Computed values

| crystal | system | method | remark | result |
|---|---|---|---|---|
| Si(100)-(2×1), with one H on each dimer atom, then modified (added HF: 2.5 per nm²) | recoil ejection of F from the surface, kick along the outward normal to the F atom, which has 1 F-Si bond to the surface and is outermost, 1.18 nm² cell at 0 K | r2SCAN molecular dynamics | this method missed its lab check on differences between elements' cohesive energies; may be off, as the trajectory didn't conserve energy well | recoil ejection threshold for F leaving as F3Si 4.98 eV |
| reconstructed clean monoclinic HfO2(001) in which each replaced O then gave way to 2 Cl, at 2.8 per nm² | recoil ejection of HfCl from the surface, collective outward-normal kick to HfCl including bridging ligands, 5 Hf-O, 1 Hf-Cl and 1 Cl-Hf surface bonds, Hf 3.62 Å below the highest atom, 1.06 nm² cell, 0 K | r2SCAN molecular dynamics | not checked against measurements; it passes close to another atom; a weaker kick sends it skimming sideways, and might free it in the end; the threshold for a recoil of one of its atoms alone could be quite different | recoil ejection threshold for Hf leaving as HfClO2 24.2 eV |
| monoclinic ZrO2(001) after fluorination, with 7.5 bridging F per nm² | recoil ejection of O from the surface, 1.07 nm² slab at 0 K, O launched along the outward normal from 1.75 Å below the top atom, 3 bonds to substrate Zr | r2SCAN molecular dynamics | not checked against measurements | threshold recoil energy Eth 11.9 eV; recoil threshold in units of the frozen-atom removal energy 1.24 |
| initially bare Mo(110), then modified (added F: 7.2 per nm²) | recoil ejection of MoF from the surface, kick along the outward normal to the group MoF as a whole with ligands that it shared with its neighbours, which has 10 Mo-Mo, 1 Mo-F and 2 F-Mo bonds to the surface and whose Mo lies 1.40 Å below the highest atom, 0.84 nm² cell at 0 K | r2SCAN molecular dynamics | this method missed its lab check on differences between elements' cohesive energies; it probably has to squeeze past another atom; the threshold for a recoil of one of its atoms alone could be quite different | threshold recoil energy Eth 8.97 eV; recoil threshold in units of the frozen-atom removal energy 1.04 |
| (100) germanium substrate, originally bare with buckled dimers in a p(2×2) pattern, that has taken up 1.6 × 10¹⁴ HF/cm² | recoil ejection of F from the surface, outermost F coordinated to 1 Ge of the surface, kicked straight out along the normal, lateral cell area 1.28 nm², 0 K | r2SCAN molecular dynamics | this method missed its lab check on differences between elements' cohesive energies | threshold recoil energy Eth 5.11 eV; recoil threshold in units of the frozen-atom removal energy 1.05 |